Simulation summary

When hexagonal Ba3ZrNb2O9 in P63/mmc is calculated with DFT (r2SCAN), the volume per atom is 14.6 Å³ per atom.